Computed values

Formula, System, Theory, Remark, Result
interstitial F in a-InGaZnO₄ at a reduced density of 4.75 g/cm³, "q = -1, In–F–In bridging fluoride, bond lengths 2.14 and 2.22 Å", r2SCAN meta-GGA, a learned potential made the glass, harmonic wavenumber of the highest localised defect vibration (host immobilised) 352 cm-1; Bader effective charge of that F -0.78 e
Cl on O's site in amorphous In-Ga-Zn oxide (In:Ga:Zn = 5:1:6), "charge +1, as a chloride ion, with Cl bonded to Zn at 2.28 Å, In at 2.78 Å, Zn at 2.81 Å", r2SCAN meta-GGA, a learned potential made the glass, harmonic wavenumber of the highest localised defect vibration (host immobilised) 261 cm-1; Bader effective charge of that Cl -0.68 e